First-principles data

HfZrO4 in Pc, Al on Zr's site next to Ti on Hf's site, polar orthorhombic phase, Hf and Zr in alternate (001) planes, charge -2, spin 1/2, about C1 symmetry, nucleus: Zr with 7 O at 2.05 to 2.23 Å, 3.4 Å from the atom with the most spin | DD-PBE0 on HSE06 geometries (remark: hardly checked against measurements for such a metal; the isotropic part is numerically unsure by about 3 MHz; the isotropic part lacks core polarization) | ⁹¹Zr isotropic hyperfine coupling constant -6.57 MHz
m-zirconium(IV) oxide, vacancy-Sr pair (VO–SrZr), charge -1, spin 1/2, on the O site with 3 Zr at a mean 2.09 Å, about C1 symmetry, nucleus: Zr with 6 O at 2.07 to 2.18 Å, with the most spin | HSE (remark: hardly checked against measurements for such a metal; much of the isotropic part may be the PAW potential's error; the isotropic part is numerically unsure by about 3 MHz; the orbital term is left out, and may be large; the isotropic part lacks core polarization) | ⁹¹Zr isotropic hyperfine coupling constant -121 MHz